Computed values

[GGA-PBEsol] Ca4Sc4Ga2O13 [I-42m]: energy of formation = -2.90 eV/atom
[r²SCAN] Al₃Pt₂Sc [P6/mmm, no. 191]: energy of formation = -1.00 eV/atom
[HSE] Al₂GaAs₃ [P3m1, no. 156] (remark: doubtful: it includes the strain energy of another functional's geometry): energy of formation = -0.58 eV/atom
[MS-PBEl] HfTiWSi6 [P2] (remark: doubtful: it includes the strain energy of another functional's geometry): energy of formation = -0.39 eV/atom
[PET-OMat-S (machine-learned potential)] GaAl4As3Sb2 [R3m]: energy of formation = -0.30 eV/atom
[TM] AgCuHgSiS4 [I-4]: energy of formation = -0.34 eV/atom
[HSE] IrLuSi₃ [I4mm, no. 107]: energy of formation = -0.80 eV/atom
[HSE] Al₂AuPt₃Y₂ [P3m1, no. 156] (remark: doubtful: it includes the strain energy of another functional's geometry): energy of formation = -1.22 eV/atom
[GGA-PBEsol] FeLa₂MgO₆ [R-3, no. 148]: energy of formation = -2.78 eV/atom
[SCAN] TaRhAu2 [P4/mmm] (remark: doubtful: it includes the strain energy of another functional's geometry): energy of formation = -0.05 eV/atom
[GGA-PBEsol] lanthanum gallate (LaGaO₃) [P6₃/mmc, no. 194]: energy of formation = -2.65 eV/atom
[r2SCAN+rVV10] Al₂Fe₇ [P-3m1, no. 164] (remark: doubtful: it includes the strain energy of another functional's geometry): energy of formation = -0.17 eV/atom
[HSE] NiNa₂O₂ [R-3m, no. 166] (remark: doubtful: it relaxed to a cell whose proportions differ from the given one's by over 8%): energy of formation = -1.11 eV/atom
[r²SCAN] NaRbS [P-6m2, no. 187]: energy of formation = -1.18 eV/atom
[MS2] BaSrPdAg [F-43m]: energy of formation = -0.26 eV/atom
[rVV10] Hg₃As₂Br₂ [P-1, no. 2]: energy of formation = -0.29 eV/atom
[LDA] TlLa₂Te [Cmcm, no. 63] (remark: doubtful: it includes the strain energy of another functional's geometry): energy of formation = -1.01 eV/atom
[optB88-vdW] YCuIn [P-62m]: energy of formation = -0.43 eV/atom
[GGA-PBEsol] Cd₂Sn₂AsBiSb₂ [C2, no. 5]: energy of formation = 0.02 eV/atom
[WC] ordered InP₀.₅Sb₀.₅ [Pmn2₁, no. 31] (remark: doubtful: it includes the strain energy of another functional's geometry): energy of formation = -0.09 eV/atom
[SevenNet-l3i5+D3(BJ) (machine-learned potential)] NbS₂F₂ [P-1, no. 2]: energy of formation = -1.89 eV/atom
[r²SCAN] TiWGeSi3 [P4mm]: energy of formation = -0.24 eV/atom
[MACE-MPA-0 (machine-learned potential)] TiV3C2P2 [P3m1]: energy of formation = -0.79 eV/atom
[vdW-DF2] AlGa₄TlSb₆ [P3m1, no. 156]: energy of formation = -0.13 eV/atom